crystal; case; theory; remark; trap energy E_T − E_V for the +2/+1 transition, with respect to the a-ZrO2 valence band [eV]
an O vacancy near the interface of amorphous ZrO2 on amorphous Al2O3; 5.2 Å into the amorphous Al2O3 from interface 2, at a site bonded to 3 Al; HISS; "one site in one model; a metastable level in HSE06; a lower structure may be missing; the same calculation in HSE06 missed its lab check"; 4.68